First-principles data

GGA-PBEsol predicts that Zn on Fe's site in bcc Fe [Im-3m] has a local magnetic moment on the solute atom of 0.0 μB and a defect-induced change in total magnetic moment of -3.2 μB. RPBE predicts that the complex formed by substitutional vanadium and a vacancy in hcp Co [#194] (at the global minimum of its migration energy profile) has a local magnetic moment on the solute atom of -1.4 μB and a defect-induced change in total magnetic moment of -5.9 μB.